Computed values

According to rev-vdW-DF2, Al(CH3CH(CH2)CH3)2(iPr-amd) adsorbed on Al/Cu-terminated η2-CuAl(001) (axes b < c < a) (iPr-amd: N,N'-diisopropylacetamidinate) (remark: some starts fell apart, so it may be short-lived) has an adsorption zero-point energy difference, adsorbed minus free state of -0.01 eV, a total net Bader charge summed over the adsorbate atoms of -1.72 e, a work function shift on adsorption at 1 adsorbate per 1.48 nm² of -0.42 eV and a harmonic ν_max of the adsorbate of 3023 cm^-1.

According to r2SCAN, an O atom (bonded to 2 Ga and 1 Zn; 2.91 Å from the defect) at an O vacancy (charge +2; the missing O was bonded to 3 Ga; nearest metals Ga at 2.3 Å, Ga at 2.3 Å, Ga at 2.9 Å, Zn at 3.0 Å and Ga at 3.0 Å) in a-InGaZnO (In:Ga:Zn = 1:4:1) (remark: not checked against measurements; a learned potential made the glass; includes a lasting rearrangement of the glass; without the cell's charged background, about 0.2 eV higher per unit of positive charge; with the core hole its sign may differ) has a ΔE_B(O 1s, initial state) with respect to the pristine-film O average of 0.48 eV and a defect-induced initial-state shift in the O 1s binding energy of the same atom of 0.27 eV.

According to LAK ΔSCF on r2SCAN geometries, a Ga atom (neighbours O at 1.86, 1.87, 1.87 and 1.92 Å; nearest metal Zn at 2.83 Å) in a-GaZnO (Ga:Zn = 1:2) (non-defective cell, melt-quench realization 4) (remark: not checked against measurements; a learned potential made the glass) has a core-electron binding energy shift ΔCEBE of Ga 2p from the Ga mean in the defect-free film of 0.48 eV.

According to HSE06//r2SCAN+rVV10, the removal of one surface atom as InCl3(g) on initially bare a-InGaZnO4 with 7.7 HCl adsorbed per nm² (surface area of 1.16 nm² per cell) (remark: not checked against measurements; a rebuilt layer, which a real surface needn't reach; an upper bound; one patch of a glass that a learned potential made) has a lowest-energy removal cost among the sites examined, any ligands taken off the surface of 3.00 eV.

At the RPBE at r2SCAN's lattice level, interstitial hydrogen (H(i)) in α-quartz GeO2 (space group P3_121, trigonal) (charge +1, C1 symmetry, local vibrational mode: the 3rd highest of 3, a bend or wag of H across its bond to O, in a phonon gap) (remark: its lab check passed, but had no case like this) shows a harmonic frequency of 696 cm^-1.

According to r2SCAN on HSE06 geometries, a palladium-for-aluminum substitution (Pd(Al)) in wurtzite AlN (charge +2, spin 1/2, about Cs symmetry, nucleus: Al with 4 N at 1.86 to 1.90 Å, 3.21 Å from the atom with the most spin, mean of 2 alike) has a ²⁷Al nuclear quadrupole coupling constant (NQCC) of 5.10 MHz and a spin-up minus spin-down electron count in the atom's Voronoi cell of 0.008 electrons.

At the RPBE on rescaled r2SCAN geometries level, vacancy-trapped boron in Nb (space group Im-3m, cubic) (B coordinated by 11 Nb, vacancy formation energy included, relative to α-rhombohedral boron) (remark: not checked against measurements) shows a heat of solution without zero-point correction of 1.46 eV.

At the LAK on r2SCAN geometries level, an O atom (bonded to 3 In; 3.55 Å from the defect) at an O vacancy holding two H (charge +2; as one H on metal and a hydroxyl; the missing O was bonded to 3 In and 1 Ga; nearest metals Ga at 1.8 Å, In at 2.2 Å, In at 2.5 Å, In at 2.8 Å and In at 3.6 Å) in a-InGaZnO (In:Ga:Zn = 10:1:1) (remark: such values missed their lab check; a learned potential made the glass; includes a lasting rearrangement of the glass) shows a ¹⁷O quadrupole coupling constant (C_Q) of 3.39 MHz.

At the PBEsol + harmonic transition-state theory on rescaled r2SCAN geometries and vibrations level, migration of the argon interstitial in Pd (space group Fm-3m, cubic) (in its equilibrium configuration Ar kicks out a host Pd atom and occupies its site) (remark: not checked against measurements; run without spin, though r2SCAN would give the crystal moments; the small cell strains the interstitial, raising its energy; the small cell strains the saddle, raising its energy; a lower path may have been missed; most of the impurity would be trapped at vacancies, so a measured diffusivity would be lower; reaching this path from the most stable site may cost more) shows a log₁₀[D(100 °C)/(m² s⁻¹)] of -8.1, a log₁₀[D(400 °C)/(m² s⁻¹)] of -7.7, a log₁₀[D(800 °C)/(m² s⁻¹)] of -7.6, an apparent activation energy of the diffusion coefficient at 400 °C of 0.05 eV and a common logarithm of the diffusion frequency factor D₀ in m²/s at 400 °C of -7.4.

According to HISS, Pt on Si's site next to S on Si's site in diamond cubic Si (space group Fd-3m) (net spin 1 μB at charge +1 and 2 μB at charge 0) (remark: the spin is unsure; such values missed their lab check) has an emission bandwidth at 0 K for electron capture by a center of charge +1 of 0.13 eV and an emission FWHM at 0 K for hole capture in charge state 0 of 0.13 eV.

According to r2SCAN ΔSCF on r2SCAN+rVV10 geometries, an N atom (bonded to 2 H and N, and to Hf of the surface; donating an H bond to F; one of 2 alike) of intact adsorbed N2H4 on fluorinated monoclinic HfO2(-111), with 18.3 F per nm² (coverage 0.76 per nm²) (remark: not checked against measurements; the surface is metastable, as it has a lower form; a bond of the surface opens) has a ΔE_B(N 1s) relative to N coordinated by 2 H and one N in N2H4 gas of 1.86 eV, an initial-state N 1s binding energy shift with respect to N bound to 2 H and another N in gaseous N2H4 of 3.73 eV and a core-hole screening contribution to the N 1s binding energy shift with respect to N bound to 2 H and another N in gaseous N2H4 of -1.87 eV.

At the RPBE//rev-vdW-DF2 level, CH4 adsorbed on Ru(10-15) precovered with 7.4 CH3 per nm² (1.35 nm² cell) (remark: the same calculation in rev-vdW-DF2 missed its lab check on clean surfaces) shows an adsorption energy ΔE_ads (exothermic negative) of 0.12 eV and a change in adsorption energy relative to the clean surface (positive = weaker binding) of 0.03 eV.

At the level of a mean-field microkinetic model on r2SCAN+rVV10//rev-vdW-DF2 (worse than guessing on published processes), thermal ALD of Co on Co(0001) from Co(acac)2, then O3 (doses: 10 Pa for 2 s then 100 Pa for 10 s, with 5 s purges, acac: acetylacetonate) (remark: this model missed its lab check; the growth of metal is probably false, as such processes give oxides; the model has no sink for the precursor's carbon, so any that stays limits growth; the precursor may be bound too weakly, as this method favours another spin; saturation is unsure, as dense layers rebuild the surface; self-limited growth, with solid Co3O4 favoured) shows a net Co gain per ALD cycle at a substrate temperature of 200 °C of 1.9 atoms/nm².

According to DD-r2SCAN, the bismuth–vacancy pair (V(Ge)–Bi(Ge)) in alpha-Ge (most favourable atomic arrangement for each defect charge) (remark: the spin is unsure) has a relaxation volume for q = -1, E_F at the VBM of -4.0 Å3, an Ω_rel for q = -1 with E_F at the conduction-band minimum of -11.7 Å3, a dE_f/dε_∥ ((001) biaxial strain, tension positive, charge state -1, E_F = E_VBM) of 24 meV/%, a minimum ∂E_form/∂ε over orientations, uniaxial tension along [110] with lateral relaxation, charge state -1, Fermi level at E_v of 5 meV/% and a strain coefficient of the formation energy (tension positive) for uniaxial loading along [110] with free lateral relaxation, most positive over orientations, charge -1, Fermi level at E_V of 18 meV/%.

At the r2SCAN+rVV10 level, the etch step (*O)SiF3 + HF(g) → *OH + SiF4(g) (HF breaking the last Si-O back bond; once the site has reacted with 2 HF) on a-SiO2 (4.1 F/nm²) (Si center with bond distances of 1.56, 1.57 and 1.57 Å to F and 1.60 Å to O before reaction, 1.60 Å bond cleaved, 1.45 nm² simulation cell) (remark: not checked against measurements; one patch of a glass that a learned potential made; one site of one small amorphous model; the surface is metastable, as it has a lower form) shows a binding energy of the reactant to the surface (negative if bound) of -0.42 eV, an energy of reaction for infinitely separated reactants and products of -0.04 eV, a ΔE (separated reactants → adsorbed products) of -0.42 eV and an E_des of the gaseous product of 0.38 eV.

At the r2SCAN level, a pair made of a nitrogen-for-oxygen substitution and a gallium-for-hafnium substitution (N(O)–Ga(Hf)) in HfO4Zr (space group Pc, monoclinic) (ordered alloy, ground-state structure in each charge state) (remark: not checked against measurements) shows a relaxation volume for q = +1, E_F at the VBM of 3.4 Å3 and an Ω_rel for q = +1 with E_F at the conduction-band minimum of 5.5 Å3.

According to HSE06//r2SCAN+rVV10, the removal of one surface atom as SiF(g) on 4H-SiC(000-1), with one H on each top C atom, after replacing 9.2 H per nm² by F (0.98 nm² cell) (remark: not checked against measurements; a rebuilt layer, which a real surface needn't reach; an upper bound; on the hexagonally stacked one of this polytype's two terraces; this coverage is unstable against its neighbours, or a lower structure was missed) has a lowest-energy removal cost among the sites examined, any ligands taken off the surface of 7.53 eV.

At the r2SCAN on r2SCAN+rVV10 geometries level, a surface Si atom (bonded to 2 Si and 4 Ti, and to W of the adsorbate; 0.1 Å below the adsorbate-free surface's top heavy atom) beside reacted WCl5 (split into Cl4W (on Si and Ti) and Cl (on Ti)) on bare (001) surface of C54-TiSi2 (surface coverage 0.64 nm⁻²) (remark: the thin slab distorts; the surface is metastable, as it has a lower form; other products may be lower) shows a ground-state QTAIM charge of Si of -0.25 e and a Bader charge of Si with the core hole (hole charge included) of -1.00 e.

At the PBEsol + Boltzmann transport level, α-BMo (remark: the same calculation in r2SCAN missed its lab check) shows a ρ_a(295 K), phonon-limited of 11.8 uOhm cm, an electron-phonon resistivity at 295 K along [001] of 15.7 uOhm cm and a ρ_ph,avg at 295 K (average over directions) of 12.9 uOhm cm.

At the r2SCAN level, a sulfur-for-oxygen substitution (S(O)) in c-In2O3 (defect charge +2, C1 point symmetry) shows a d(S–O) at the defect of 1.681 Å and a total spin magnetic moment of 0 μB.

According to optB88-vdW//rev-vdW-DF2, MoOCl3* → MoOCl2* + Cl* on Mo(110) already carrying 3.6 × 10¹⁴ C2H5/cm² (in-plane cell area 1.12 nm²) (remark: the same calculation in rev-vdW-DF2 missed its lab check on clean surfaces' barriers; it may split as it lands; the layer rearranges into a higher form than its reference, and a lower one may exist; further bonds break past the saddle) has a reaction barrier measured from the adsorbed reactant of 0.14 eV.

At the r2SCAN level, vacancy-mediated osmium diffusion in AlNi (space group Pm-3m, cubic) (substitutional on the Ni site, paired with V_Ni) (remark: this method missed its lab check) shows an activation energy of diffusion at a fixed vacancy concentration of 3.92 eV.

According to ωB97X-D3(BJ), the bimolecular gas-phase exchange ScBr3 + SiF4 → ScBr2F + SiBrF3 has a length of the newly formed Sc–F bond in the first product of 1.82 Å, a BO_Mayer(Sc–F) of the new bond in product 1 of 0.98, a q_Hirshfeld(Sc) in product 1 of 0.73 e, a length of the newly formed Si–Br bond in the second product of 2.16 Å, a Mayer bond order of the new Si-Br bond in the second product of 1.27 and a charge on the silicon centre in the second product by Hirshfeld partitioning of 0.56 e.

According to HSE06 ΔSCF, a Ge atom (bonded to 3 Ge at 2.55 to 2.64 Å; 0.0 Å from the defect's centre; 0.3 Å into the amorphous GeO2 from the interface) at a Ge dangling bond (backed by three Ge) (charge -1; 0.3 Å into the amorphous GeO2 from the interface) in a stack of GeO2 on Ge(001) (model 2) (remark: atoms' shifts narrowly missed their lab check; one small model of the interface) has a ΔE_B(Ge 2p) relative to the same atom in the defect-free system of -1.02 eV.

At the r2SCAN+rVV10 level, single Sr atom on free-standing monolayer 1H-MoSe2 with a V_MoSe3 vacancy complex (one Mo and three neighbouring Se, cut from the upper face) (where the adatom comes to rest after approaching the upper face) shows an electrons lost by Sr according to Bader charge analysis of 1.52 e, a Hirshfeld spin moment of Sr of 0.00 μB, a total magnetic moment of 0.0 μB, a closest Sr–Se distance of 3.13 Å and a closest Sr–Mo distance of 3.28 Å.

At the binary-encounter-Bethe (BEB) theory on G0W0 levels//ωB97X-D3(BJ) level, gaseous MoO (name: molybdenum monoxide) (remark: not checked against measurements) shows an electron-impact ionisation rate coefficient for Maxwellian electrons at kT = 2 eV of 7e-16 m³/s, an electron-impact ionisation rate coefficient for Maxwellian electrons at kT = 3 eV of 3.8e-15 m³/s, an electron-impact ionisation rate coefficient for Maxwellian electrons at kT = 5 eV of 1.8e-14 m³/s and an electron-impact ionisation rate coefficient for Maxwellian electrons at kT = 10 eV of 6.9e-14 m³/s.

At the r2SCAN molecular dynamics level, one impact of a neutral 15 eV Ar atom on pristine GaN(10-10) (incident along the normal, aimed at a point 0.1 Å from the middle of the widest gap between the top atoms, on a line that passes 1.64 Å from N at the top and 1.73 Å from Ga 0.3 Å below the top, slab at 0 K) (remark: one trajectory, not a mean) shows a final E_k(remaining atoms) at t = 191 fs of 6.11 eV, a final potential energy gain after 191 fs of 4.34 eV and an energy dissipated by the damping representing the surrounding solid by the end of the 191 fs run of 0.51 eV.

According to harmonic transition-state theory on optB88-vdW//rev-vdW-DF2, Ir(CH2CHCH2)3* → Ir(CH2CHCH2)2(CH2CHCH)* + H* on Ir(211) already carrying 7.7 × 10¹⁴ CO/cm² (in-plane cell area 1.82 nm²) (remark: the same calculation in rev-vdW-DF2 missed its lab check on clean surfaces' barriers; may be too fast, as any rise to the separated fragments isn't counted) has a log10 of the rate constant of the forward reaction in s⁻¹ at 200 °C of 5.1, a log10 of the rate constant of the forward reaction in s⁻¹ at 300 °C of 6.5 and a log10 of the rate constant of the forward reaction in s⁻¹ at 400 °C of 7.4.

At the rev-vdW-DF2 level, Al(MeCp)(CH3) adsorbed on Al-terminated D023-ZrAl3(110) (remark: some starts fell apart, so it may be short-lived) shows a total net Bader charge summed over the adsorbate atoms of -0.46 e, a work function shift on adsorption at 1 adsorbate per 1.47 nm² of -0.33 eV and a harmonic ν_max of the adsorbate of 3120 cm^-1.

At the r2SCAN level, vacancy-mediated lanthanum diffusion in Ni3Si (space group Pm-3m, cubic) (substitutional on the Ni site, paired with V_Ni) (remark: not checked against measurements; the host rearranges differently round the pair and the lone vacancy; in the lowest pair an atom of Si has filled the Ni vacancy and left its own site empty) shows a binding energy of the solute–vacancy pair (positive values mean binding) of 2.56 eV.

At the collision-limit rate theory on PBE0-D3(BJ)//ωB97X-D3(BJ) level, the gas-phase ligand exchange Ni(tmeda)Cl2 + Al(CH3)3 → Ni(tmeda)(CH3)Cl + Al(CH3)2Cl (tmeda: tetramethylethylenediamine) (remark: not checked against measurements; no saddle was found, and the real rate may be far lower; a ground state's spin is unsure) shows a base-10 logarithm of an upper limit to the limiting high-pressure rate constant k_∞ in cm³ molecule⁻¹ s⁻¹ at 100 °C of -12.9, a base-10 logarithm of an upper limit to the limiting high-pressure rate constant k_∞ in cm³ molecule⁻¹ s⁻¹ at 200 °C of -12.0, a base-10 logarithm of an upper limit to the limiting high-pressure rate constant k_∞ in cm³ molecule⁻¹ s⁻¹ at 300 °C of -11.4 and a base-10 logarithm of an upper limit to the limiting high-pressure rate constant k_∞ in cm³ molecule⁻¹ s⁻¹ at 400 °C of -10.9.

At the r2SCAN+rVV10 level, the reaction Ge-Se + H2O → Ge-OH + H-Se of one molecule with one Ge-Se bond in GeSe2 glass (post-reaction structure for a 2.39 Å scissile bond chosen as representative, where the attacked germanium had 4 Se ligands and the leaving selenium bound 2 Ge at 78° to the bond) (remark: a learned potential made the glass) shows a distance between the attacked Ge and the leaving Se of 3.84 Å, a distance from the molecule-derived O to the attacked Ge site of 1.78 Å, an internuclear distance r from the transferred H to the O of the attacking molecule of 3.62 Å and a Se(leaving)–H(transferred) distance of 1.47 Å.